{"formula": "amorphous Si3N4 with F and NH surface densities of 4.3 and 4.3 nm⁻², respectively", "case": "etch step (*N)3SiF + HF(g) → (*N)2SiF2 + *NH (HF breaking the Si-N back bond), at the Si that starts bonded to F at 1.58, N at 1.73, N at 1.77 and N at 1.80 Å, whose 1.80 Å bond breaks, 1.16 nm² cell", "xc": "HSE06-D3(BJ)//r2SCAN+rVV10", "remark": "r2SCAN+rVV10 missed its lab check on barriers; its edge-sharing tetrahedra may be unusually reactive; one patch of a glass that a learned potential made; one site of one small amorphous model; the surface is metastable, as it has a lower form", "Ea (from the adsorbed state) [eV]": 1.13, "ΔETS vs. isolated reactants [eV]": 0.66, "Ea (reverse) [eV]": 2.57}
{"formula": "amorphous HfO2 surface with an OH density of 6.7 nm⁻²", "case": "reaction O-H* + Ru(EtCp)2 → O-Ru(EtCp)* + EtCpH (Ru(EtCp)2 = bis(ethylcyclopentadienyl)ruthenium) at a full inhibitor layer of acetylacetone (enol) (bound by Hacac + OH* → C5H7O2* + H2O; 3.3 per nm²), less one molecule per cell,, 1.19 nm² cell", "xc": "r2SCAN+rVV10", "remark": "not checked against measurements; a higher saddle may lie on the way; crowded by its periodic images; from a constrained structure, not a true saddle; one patch of a glass that a learned potential made", "activation barrier relative to the adsorbed state [eV]": 3.08}